The (Nb(Hf) + V(O)) complex in baddeleyite-type HfO2 (charge -2, spin 1/2, on the O site with 4 Hf at a mean 2.20 Å, about C1 symmetry, nucleus: Hf with 6 O at 2.01 to 2.31 Å, 3.1 Å from the atom with the most spin) was studied in HSE06 (remark: hardly checked against measurements for such a metal; the isotropic part lacks core polarization), where its principal component of A(¹⁷⁷Hf) with the smallest absolute value equals -17.6 MHz, its hafnium-177 hyperfine interaction tensor eigenvalue with the middle absolute value equals -19.4 MHz and its principal component of A(¹⁷⁷Hf) with the largest absolute value equals -19.9 MHz.